DFT results

| crystal | space group | system | functional | result |
|---|---|---|---|---|
| CrBr2 | P-3m1 | at 3 GPa | HSE06 | computed band gap 0.0 eV |
| SnC | P63mc | started as P63mc | MACE-MPA-0 (machine-learned potential) | cell volume per atom 16 A^3/atom |